Simulation summary

[AMSET without the carriers' screening of phonons (r2SCAN's bands fitted to HSE06's, with spin-orbit coupling)] 2H-SnS2 [P-3m1, #164]: Fröhlich scattering fraction for electrons in the impurity-free crystal at 900 K = 88 %, best-to-worst-axis S²σ ratio at 900 K from AMSET, at the electron concentration that maximizes the best-axis S²σ = 6.2, (S²σ)_max along the best-performing axis (n-type, T = 900 K, AMSET) = 28.5 μW/(cm K²), electrical conductivity at an electron concentration of 10¹⁹ cm⁻³ and 900 K (AMSET) = 20 S/cm, AMSET carrier mobility at an n-type doping level of 10¹⁹ cm⁻³ and T = 900 K = 12 cm²/Vs
[HSE06, with r2SCAN's spin-orbit correction] K3BiO4 [P-1, #2]: calculated photodiode E_g = 2.95 eV
[DFT-r2SCAN] Li2CdCl4 (110) [Imma, #74]: surface energy = 0.23 J/m^2
[DFT-r2SCAN] fluorcaphite (SrCa4(PO4)3F), (11-20) face: surface energy = 0.92 J/m^2
[DFT-r2SCAN] Os3Sn7 [Im-3m, #229]: ω_p,mid/ω_p,max (principal values) = 1, α_sol (flat surface) = 52 %, visible light transmittance of a film 200 nm thick = 0.00 %, −Re(ε)/Im(ε) at a wavelength of 555 nm = 0.00, R at 555 nm = 36 %, ΔR between polarizations at 555 nm = 0 points
[r2SCAN, of the electrons alone, at long wavelengths] Cd2SnO4 [Pbam]: birefringence δ = 0.019, refractive index n = 2.173
[r2SCAN with the coupling to phonons] YPdGa2 [Cmcm, #63]: r2SCAN Sommerfeld coefficient = 4.80 mJ/(mol K²)
[an optimally tuned hybrid (PBE-based, with a spin-orbit correction)] PdPS [Pbcn]: calculated smallest vertical gap minus fundamental gap at the optimally tuned hybrid level = 0.15 eV
[PBEsol+DMFT at 600 K with no U on the anions] Ca2CoSi2O7 [P-421m]: optical absorption edge of the insulator at α = 5 μm⁻¹ from dynamical mean-field theory = 5.2 eV, DMFT-calculated linear absorption coefficient for 633 nm light = 0.0 per μm, R(633 nm) from DMFT = 8 %, E_g (paramagnetic, DMFT optics) = 3.1 eV, fraction of incident solar energy absorbed by the 200 nm insulating layer in DMFT = 0.00 %
[Meep, on r2SCAN with the gap of VASP's r2SCAN] Ca2MnO4 [I4/mmm, #139], gap: own, wavelength: 248, period: 100, width: 30, height: 150: WGP extinction ratio at 248 nm = 11.6 dB, WGP transmittance at 248 nm = 59 %
[DFT-r2SCAN] SrZn5 (101) [Pnma, #62]: surface energy = 0.88 J/m^2
[DFT-r2SCAN] YCo2In [Pmma, #51]: density ρ = 7.36 g cm⁻³, E_compound − E_competing phases = 21 meV per atom, atomization energy per atom = 4.28 eV per atom, DOS at the Fermi level = 0.55 per eV per atom
[DFT-r2SCAN] Y3AlO6 (21-34) [R-3, #148]: surface energy = 1.34 J/m^2
[DFT-r2SCAN] TiPd2Al3 (110) [P4/mmm, #123]: surface energy = 1.56 J/m^2
[r2SCAN+rVV10] Nb4SiSb2 [I4/mcm, #140]: shear modulus G = 84 GPa, Young's modulus of elasticity = 209 GPa
[DFT-r2SCAN] ScMgNb [P4/nmm, #129]: average volume per atom = 21.7 Å³/atom
[anisotropic Eliashberg theory in r2SCAN] Zr4N3 [C2/m, #12]: anisotropic Eliashberg Tc with the r2SCAN functional (incl. SOC correction, if any) = 1.3 K
[DFT-r2SCAN] BaAgZn (11-24) [P6_3/mmc, #194]: surface energy = 0.57 J/m^2
[DFT-r2SCAN] Ca3Ga2Ge4O14 [P321, #150]: density ρ = 4.60 g cm⁻³, E_compound − E_competing phases = 61 meV per atom, atomization energy per atom = 5.25 eV per atom
[DFT-r2SCAN] gamma-MoC [P-6m2]: density ρ = 8.63 g cm⁻³, E_compound − E_competing phases = -47 meV per atom, DOS at the Fermi level = 0.194 per eV per atom; vs lab value: density 8.7 g/cm³ (γ, hexagonal)
[DFT-r2SCAN] NaCaTa2O6 [R32, #155]: formation energy from the elements = -3.01 eV per atom
[r2SCAN, without spin-orbit coupling, over all directions] BaTi4O9 [Pmmn, #59]: electron effective mass m* = 2.39 m_0
[r2SCAN+rVV10] Ag2CdSiSeS3 [Cm, #8]: min. optical phonon freq. (Γ point) = 31 cm^-1, wavenumber of the highest vibrational mode at the Brillouin zone center with TO–LO splitting = 533 cm^-1
[r2SCAN+rVV10] Ca3SnSe4 (001) [P4/mmm, #123]: surface energy = 0.44 J/m^2